Formula  Space group  System  Functional  Result
ZrPt<sub>2</sub>NiSi<sub>4</sub>  Pm  uniaxial strain ε = -1.2% along [001]  DFT-PBEsol  unit-cell parameter a 5.656 Å; unit-cell parameter b 3.599 Å; unit-cell parameter c 5.969 Å; density 8.918 g/cm³; mean distance to the closest neighbouring atom 2.419 Å; minimum distance from Zr to its nearest neighbors 2.580 Å
Ti<sub>3</sub>VO<sub>8</sub>  Cm  (001) in-plane biaxial strain of -1%  DFT-PBEsol  unit-cell parameter a 11.97 Å; unit-cell parameter b 3.677 Å; unit-cell parameter c 6.553 Å; density 3.882 g/cm³; mean distance to the closest neighbouring atom 1.828 Å; minimum distance from V to its nearest neighbors 1.784 Å